ordered Si0.75Ge0.25C (No. 38); HSE12; hole mass (harmonic mean over directions) 0.739 m_e
Y4RuIr2 (R-3m), neutral Y vacancy (7-fold site), 28-atom cell; r²SCAN; density of states within about 0.4 eV of the Fermi level 0.595 states/eV per atom
In2TiO5 (indium titanate) (No. 63), neutral vacancy on the titanium sublattice, 32-atom cell, from the pure elements; SevenNet-0 (machine-learned potential); formation energy 11.72 eV
Pt3RuY4 (1 1 0) surface (No. 123), 9.7 Å film; HSE (remark: doubtful); density of states within about 0.2 eV of the Fermi level 0.453 states/eV per atom
Pd3PtSe8 (No. 12); r²SCAN+D3(BJ); mean spacing of the layers 4.933 Å
RbCsHCl (No. 160), neutral cesium interstitial, 28-atom cell, from the pure elements; optB88-vdW (remark: doubtful: it includes the strain energy of another functional's geometry); formation energy 2.04 eV
Ni3InC (R-3m), N substituting for C, 1 in 7; HSE; density of states within about 0.4 eV of the Fermi level 0.300 states/eV per atom
Sr2RuPt3Ge4 (P-4m2), Au substituting for Pt (4-fold site), 1 in 9; r²SCAN; substitution energy 1.26 eV